| formula | system | functional | remark | result |
|---|---|---|---|---|
| amorphous In-Ga-Zn oxide (In:Ga:Zn = 2:1:2) | O atom (bonded to 2 In and 1 Ga; 3.95 Å from the defect) at interstitial H (charge -1; as a hydroxyl; nearest metals In at 2.7 Å, Zn at 2.7 Å, Zn at 2.7 Å, Ga at 2.9 Å and Zn at 3.0 Å) | LAK on r2SCAN geometries | such values missed their lab check; a learned potential made the glass; metals trap two of the electrons, and in HSE06 such forms are almost never as stable as charge +1; includes a lasting rearrangement of the glass | C_Q(¹⁷O) 3.59 MHz |
| non-crystalline In-Ga oxide of metal composition In:Ga = 2:1 | O atom (neighbours Ga at 1.84 Å (which has 4 O), In at 2.08 Å (5 O), In at 2.19 Å (5 O); 2.13 Å from the defect) at an O vacancy (charge +2; the missing O was bonded to 2 In and 1 Ga; nearest metals Ga at 2.0 Å, In at 2.3 Å, In at 2.6 Å, Ga at 2.9 Å and Ga at 3.7 Å) | LAK on r2SCAN geometries | such values missed their lab check; a learned potential made the glass | C_Q(¹⁷O) 5.75 MHz; asymmetry parameter of the nuclear quadrupole interaction 0.07 |
| amorphous 3:1:2 indium-gallium-zinc oxide | O atom (bonded to 2 In, 1 Ga and 1 Zn; 3.43 Å from the defect) at an O vacancy holding two H (charge +2; as one H on metal and a hydroxyl; the missing O was bonded to 4 In; nearest metals In at 2.1 Å, In at 2.3 Å, In at 2.3 Å, In at 2.6 Å and Ga at 3.5 Å) | r2SCAN | such values missed their lab check; a learned potential made the glass | C_Q(¹⁷O) 2.36 MHz; asymmetry parameter of the nuclear quadrupole interaction 0.49 |
| amorphous 1:1:2 indium-gallium-zinc oxide | O atom (bonded to 1 In, 2 Ga and 1 Zn; 3.52 Å from the defect) at an O vacancy (charge 0; the missing O was bonded to 2 In and 1 Ga; nearest metals Ga at 1.5 Å, In at 1.7 Å, In at 2.2 Å, Ga at 3.3 Å and Ga at 3.5 Å) | r2SCAN | such values missed their lab check; a learned potential made the glass | C_Q(¹⁷O) 3.12 MHz; asymmetry parameter of the nuclear quadrupole interaction 0.50 |
| non-crystalline Ga-Zn oxide of metal composition Ga:Zn = 1:1 | O atom (bonded to 2 Ga and 2 Zn at 1.90 to 2.14 Å), defect-free, melt-quenched sample 7 | LAK on r2SCAN geometries | such values missed their lab check; a learned potential made the glass | C_Q(¹⁷O) 2.49 MHz |
| amorphous In-Ga-Zn oxide (In:Ga:Zn = 4:1:1) | O atom (bonded to 2 In, 1 Ga and 1 Zn; 3.12 Å from the defect) at an O vacancy (charge +2; the missing O was bonded to 3 In and 1 Ga; nearest metals Ga at 2.3 Å, In at 2.6 Å, In at 2.6 Å, In at 2.6 Å and Zn at 2.7 Å) | LAK on r2SCAN geometries | such values missed their lab check; a learned potential made the glass | C_Q(¹⁷O) -2.24 MHz |
| amorphous 2:3:1 indium-gallium-zinc oxide | O atom (bonded to 1 In and 2 Ga; 3.40 Å from the defect) at interstitial H (charge -1; as H on metal; nearest metals Ga at 1.7 Å, Zn at 1.8 Å, Ga at 2.7 Å, Ga at 3.1 Å and In at 3.2 Å) | LAK on r2SCAN geometries | such values missed their lab check; a learned potential made the glass; usually not the lowest form at this charge | C_Q(¹⁷O) 5.43 MHz |
| amorphous 3:2:1 indium-gallium-zinc oxide | O atom (bonded to 1 In, 1 Ga and 2 Zn; 2.67 Å from the defect) at interstitial H (charge -1; as H on metal; nearest metals Ga at 1.6 Å, In at 2.3 Å, Zn at 2.7 Å, In at 2.8 Å and In at 3.3 Å) | LAK on r2SCAN geometries | such values missed their lab check; a learned potential made the glass; usually not the lowest form at this charge | C_Q(¹⁷O) -1.67 MHz |
| non-crystalline Ga-Zn oxide of metal composition Ga:Zn = 2:1 | O atom (bonded to 1 Ga and 2 Zn; 2.53 Å from the defect) at an O vacancy (charge 0; the missing O was bonded to 2 Ga and 1 Zn; nearest metals Ga at 1.4 Å, Ga at 1.7 Å, Zn at 2.3 Å, Ga at 3.1 Å and Ga at 3.1 Å) | r2SCAN | such values missed their lab check; a learned potential made the glass | C_Q(¹⁷O) 3.83 MHz; asymmetry parameter of the nuclear quadrupole interaction 0.78 |
| amorphous In-Ga-Zn oxide (In:Ga:Zn = 3:1:1) | O atom (bonded to 2 In, 1 Ga and 1 Zn; 3.30 Å from the defect) at an O vacancy holding two H (charge +2; as one H on metal and a hydroxyl; the missing O was bonded to 1 In and 2 Ga; nearest metals Ga at 1.9 Å, Ga at 2.2 Å, In at 2.8 Å, In at 3.4 Å and In at 3.5 Å) | LAK on r2SCAN geometries | such values missed their lab check; a learned potential made the glass | C_Q(¹⁷O) -2.03 MHz |
| non-crystalline In-Zn oxide of metal composition In:Zn = 5:1 | O atom (bonded to 3 In; 3.75 Å from the defect) at an O vacancy (charge 0; the missing O was bonded to 2 In and 2 Zn; nearest metals In at 1.6 Å, Zn at 1.9 Å, In at 2.2 Å, Zn at 2.7 Å and In at 3.8 Å) | r2SCAN | such values missed their lab check; a learned potential made the glass; it may ionize in a larger cell | C_Q(¹⁷O) 3.00 MHz; asymmetry parameter of the nuclear quadrupole interaction 0.78 |
| amorphous In-Ga-Zn oxide (In:Ga:Zn = 2:1:1) | O atom (bonded to 2 Ga and 2 Zn; 2.30 Å from the defect) at an O vacancy with one H 2.9 Å away (charge -1; as H on metal; the missing O was bonded to 2 In, 1 Ga and 1 Zn; the metals nearest to the vacant site are Ga at 1.6 Å, In at 1.9 Å, Zn at 2.3 Å, In at 2.3 Å and Zn at 3.0 Å) | HSE06 on r2SCAN geometries | such values missed their lab check; a learned potential made the glass; it may ionize in a larger cell; metals trap two of the electrons, and in HSE06 such forms are almost never as stable as charge +1 | C_Q(¹⁷O) 2.02 MHz |
| amorphous 5:1:3 indium-gallium-zinc oxide | O atom (bonded to 4 In; 3.42 Å from the defect) at an O vacancy (charge +2; the missing O was bonded to 2 In and 2 Zn; nearest metals Zn at 2.4 Å, In at 2.6 Å, Zn at 2.6 Å, In at 2.7 Å and In at 3.3 Å) | r2SCAN | such values missed their lab check; a learned potential made the glass; includes a lasting rearrangement of the glass | C_Q(¹⁷O) 2.92 MHz; asymmetry parameter of the nuclear quadrupole interaction 0.73 |
| amorphous 2:1:3 indium-gallium-zinc oxide | O atom (bonded to 1 In, 1 Ga and 2 Zn at 1.88 to 2.20 Å), defect-free, melt-quenched sample 4 | r2SCAN with semicore states | such values missed their lab check; a learned potential made the glass | C_Q(¹⁷O) -3.09 MHz |
| non-crystalline In-Zn oxide of metal composition In:Zn = 2:1 | O atom (bonded to 4 In at 2.12 to 2.22 Å), defect-free, melt-quenched sample 7 | LAK on r2SCAN geometries | such values missed their lab check; a learned potential made the glass | C_Q(¹⁷O) 2.98 MHz |
| amorphous 1:2:1 indium-gallium-zinc oxide | O atom (bonded to 1 In, 1 Ga and 2 Zn; 2.77 Å from the defect) at an O vacancy (charge +2; the missing O was bonded to 2 In and 1 Ga; nearest metals Ga at 2.4 Å, In at 2.4 Å, In at 2.4 Å, Zn at 3.0 Å and In at 3.6 Å) | HSE06 on r2SCAN geometries | such values missed their lab check; a learned potential made the glass | C_Q(¹⁷O) 4.26 MHz |